PET-OMAD-S (machine-learned potential) gives tetragonal zinc difluoride (+0.8% (001) biaxial strain) (remark: without LO-TO splitting) a highest optical phonon frequency at Γ of 494 1/cm. In experiments on unstrained ZnF2 (rutile, P42/mnm), the highest zone-centre phonon is 522 cm⁻¹ (single crystal, B2g mode).